r2SCAN+rVV10 gives the (11-20) surface of SnGe2SSe2 in P3m1 (7.9 Å film) an electron affinity of 3.99 eV.